Simulation summary

| Crystal | Symmetry | System | Method | Remark | Result | measured |
|---|---|---|---|---|---|---|
| Pb3MgNb2O9 | P-3m1 | - | PBE | without LO-TO splitting | highest zone-center phonon frequency 795 cm⁻¹ | - |
| Ga$_7$AlP$_2$As$_6$ | R3 | (0001) in-plane biaxial strain of +2.4% | r²SCAN+D3(BJ) | - | volume 20.8 Å³ per atom | - |
| RbKMg$_2$F$_6$ | P4/mmm | - | PBEsol | - | lattice constant a 4.020 Å; lattice constant c 8.040 Å; density 3.670 g/cm³; mean distance to the nearest neighbour 2.169 Å | - |
| Na$_8$VO$_6$ | P1 | - | PBE+U | - | net magnetic moment 0.07 μB per atom | - |
| NiBe$_3$ | Pm-3m | - | PBEsol | - | calculated band gap 0.00 eV | - |
| TiNiGe2 | Pmn21 | -2.25% biaxial strain in the (001) plane | optB88-vdW | - | calculated band gap 0.00 eV | - |
| D03 Fe$_3$Ni | - | - | r²SCAN | - | calculated band gap 0.00 eV | - |
| ordered Ga$_{0.75}$Al$_{0.25}$N | P-43m | under uniaxial strain of +0.5% in the [111] direction | PBE+SOC | - | calculated band gap 2.19 eV | Ga0.75Al0.25N (alloy): optical gap 4.2 eV (film, nanostructure, 10 K, approximate absorption edge, waveguide layer in GaN quantum dot heterostructure, photoluminescence excitation) |
| BaFe2P2O8 | P-1 | - | HSEsol | - | net magnetic moment 0.62 μB per atom | - |
| 2H-WS2 | P63/mmc | - | PBEsol0 | - | calculated band gap 2.23 eV | band gap 1.35 eV (2H, bulk) |
| ordered Si$_{0.5}$Ge$_{0.5}$ | R-3m | uniaxial [11-20] strain of +3%, laterally clamped | PBEsol | - | lowest optical phonon at the zone centre (negative if imaginary) 80.19 cm⁻¹ | - |
| Si$_4$Ge$_3$C | P-43m | under uniaxial strain of +3% in the [111] direction | PBE | - | density of states within about 0.2 eV of the Fermi level 0.067 states/eV per atom; energy relative to the unstrained cell 9.021 meV/atom; uniaxial stress, positive in tension 5.201 GPa | - |